Compound, Space group, System, Method, Result
SnMoS4, -, "two-dimensional crystal, biaxial strain ε_∥ = +1.6%", PET-MAD-S 1.6 (machine-learned potential), strain energy E_s 5.753 meV atom⁻¹; avg. in-plane σ_2D (tension > 0) 1.601 N/m
α-V2O5, Pmmn, +3% [001]/[010] shear strain, CHGNet 0.3.0+D3(BJ) (machine-learned potential), strain energy E_s 0.954 meV atom⁻¹; shear stress 0.802 GPa
Sc4CoCu2Ga, R-3m, +1.2% biaxial strain in the (10-10) plane, PET-OMat-S (machine-learned potential), strain energy E_s 2.227 meV atom⁻¹; average in-plane stress (tensile positive) 1.724 GPa
In2Cu3SnSb3, Cm, -1.5% uniaxial deformation along [010], PET-MAD-S 1.6 (machine-learned potential), strain energy E_s 0.224 meV atom⁻¹; applied uniaxial stress (σ > 0 for tension) -0.305 GPa